Simulation summary

Q: What does DFT-LDA give for AuO$_2$ (gold dioxide) (space group No. 69) (+3% (001) biaxial strain, out-of-plane dimension fixed)?
A: The density of states within about 0.2 eV of the Fermi level is 0.920 states/eV per atom, the mean Fermi velocity is 2.371 10⁵ m/s, the energy relative to the unstrained cell is 19.35 meV/atom and the mean in-plane stress, positive in tension is 6.838 GPa.

Task: estimate the DFT (PBE) result for NbWGeSi$_3$ (space group No. 38) (biaxially strained by +2.4% in the (100) plane).
Answer: density of states within about 0.2 eV of the Fermi level 0.280 states/eV per atom, energy relative to the unstrained cell 23.25 meV/atom and mean in-plane stress, positive in tension 9.896 GPa

Q: What does DFT (PBEsol) give for Ga$_3$PAsSb (space group No. 156) (biaxially strained by -0.75% in the (0001) plane) (remark: doubtful)?
A: The density of states within about 0.2 eV of the Fermi level is 0.032 states/eV per atom.

Task: estimate the LAK result for TaMo3N4 (space group P-3m1) (on the lattice of VMo3N4).
Answer: density of states within about 0.2 eV of the Fermi level 0.344 states/eV per atom

Task: estimate the DFT (PBE) result for ordered W$_{0.5}$Mo$_{0.5}$N (space group No. 164) (uniaxial [0001] strain of +3%).
Answer: density of states within about 0.2 eV of the Fermi level 0.492 states/eV per atom, mean Fermi velocity 6.857 10⁵ m/s, energy relative to the unstrained cell 18.47 meV/atom and uniaxial stress, positive in tension 19.53 GPa

Q: What does DFT (PBEsol) give for Zr3Ag (space group Pm-3m) (-1.5% biaxial strain in the (001) plane)?
A: The density of states within about 0.2 eV of the Fermi level is 1.287 states/eV per atom, the mean Fermi velocity is 2.900 10⁵ m/s, the energy relative to the unstrained cell is 3.303 meV/atom and the mean in-plane stress, positive in tension is -1.668 GPa.

Task: estimate the LDA+SOC result for ordered Ga$_{0.5}$In$_{0.5}$Sb (space group No. 12).
Answer: density of states within about 0.2 eV of the Fermi level 0.423 states/eV per atom and mean Fermi velocity 9.235 10⁵ m/s

Q: What does DFT (PBEsol) give for Fe$_4$CoNi$_3$ (space group No. 139) (uniaxial [001] strain of -1.5%)?
A: The density of states within about 0.2 eV of the Fermi level is 0.855 states/eV per atom, the spin polarisation near the Fermi level is -34.56 %, the largest spin moment on one atom is 2.511 μB, the energy relative to the unstrained cell is 0.972 meV/atom and the uniaxial stress, positive in tension is -2.074 GPa.

Q: What does DFT (PBE) give for RuWCN (space group Pmm2)?
A: The density of states within about 0.2 eV of the Fermi level is 0.688 states/eV per atom, the mean Fermi velocity is 3.323 10⁵ m/s, the spin polarisation near the Fermi level is -0.69 % and the largest spin moment on one atom is 0.327 μB.

Q: What does TPSS give for GeSi3C3Sn (space group Pmm2) (+1.5% uniaxial strain along [100])?
A: The density of states within about 0.2 eV of the Fermi level is 0.147 states/eV per atom.

Task: estimate the r2SCAN meta-GGA result for TiTaRuAl (space group No. 99).
Answer: density of states within about 0.2 eV of the Fermi level 1.086 states/eV per atom and mean Fermi velocity 2.588 10⁵ m/s

Q: What does DFT-LDA give for GaInNSb (space group No. 160)?
A: The density of states within about 0.2 eV of the Fermi level is 0.224 states/eV per atom.

Task: estimate the DFT (PBE) result for Ti4ZnPbC2 (space group P-6m2) (-3% uniaxial strain along [11-20]) (remark: doubtful: the average over energy may be far from the value at the Fermi level itself, and can even change the other way).
Answer: density of states within about 0.2 eV of the Fermi level 0.475 states/eV per atom

Task: estimate the DFT (PBEsol) result for LaAu$_2$ (space group No. 191).
Answer: density of states within about 0.2 eV of the Fermi level 0.795 states/eV per atom and mean Fermi velocity 4.549 10⁵ m/s

Task: estimate the optB88-vdW result for Pd5AuSn2 (space group Amm2) (at 4 GPa).
Answer: density of states within about 0.2 eV of the Fermi level 0.403 states/eV per atom

Task: estimate the WC result for BaNiS2 (space group P4/nmm) (+1% uniaxial strain along [001]).
Answer: density of states within about 0.2 eV of the Fermi level 0.483 states/eV per atom, energy relative to the unstrained cell 0.848 meV/atom and uniaxial stress, positive in tension 1.208 GPa

Q: What does r2SCAN meta-GGA give for MnP-type nickel monosilicide (space group No. 62) (20 GPa)?
A: The density of states within about 0.2 eV of the Fermi level is 0.215 states/eV per atom.

Task: estimate the DFT (PBE) result for dhcp palladium (space group No. 194).
Answer: density of states within about 0.2 eV of the Fermi level 2.276 states/eV per atom, mean Fermi velocity 2.232 10⁵ m/s and energy relative to the fcc structure 12.03 meV/atom

Task: estimate the LAK result for AlBP$_2$ (space group No. 12) (4 GPa).
Answer: density of states within about 0.2 eV of the Fermi level 0.215 states/eV per atom

Q: What does DFT (PBEsol) give for MgIr$_2$Al (space group No. 225)?
A: The density of states within about 0.2 eV of the Fermi level is 0.313 states/eV per atom and the mean Fermi velocity is 8.689 10⁵ m/s.

Q: What does DFT (PBE) give for ZrNb2N3 (space group Immm) (-1.2% biaxial strain in the (100) plane)?
A: The density of states within about 0.2 eV of the Fermi level is 0.391 states/eV per atom, the energy relative to the unstrained cell is 6.177 meV/atom and the mean in-plane stress, positive in tension is -6.944 GPa.

Task: estimate the DFT (PBE) result for TaNbMo$_3$ (space group No. 160) (uniaxial [1$\bar{1}$00] strain of +3.6%).
Answer: density of states within about 0.2 eV of the Fermi level 0.552 states/eV per atom, energy relative to the unstrained cell 13.47 meV/atom and uniaxial stress, positive in tension 7.053 GPa

Task: estimate the DFT (PBEsol) result for MnP-type nickel monogermanide (biaxially strained by -1.6% in the (100) plane).
Answer: density of states within about 0.2 eV of the Fermi level 0.294 states/eV per atom and mean in-plane stress, positive in tension -3.119 GPa

Task: estimate the revPBE result for LaMn$_2$Ag$_3$ (space group No. 191).
Answer: density of states within about 0.2 eV of the Fermi level 0.794 states/eV per atom, spin polarisation near the Fermi level -41.47 % and largest spin moment on one atom 3.628 μB